Calculations on BCl3 adsorbed on bare Ir(111) (coverage 0.98 per nm², intact) with r2SCAN+rVV10 (remark: at best metastable, as a reacted form is lower in r2SCAN+rVV10) yield a length of the shortest adsorbate-to-surface Cl-Ir bond of 2.42 angstrom, a length of the shortest adsorbate-to-surface B-Ir bond of 2.12 angstrom and a maximum adsorption-induced B–Cl bond length change of 0.231 angstrom.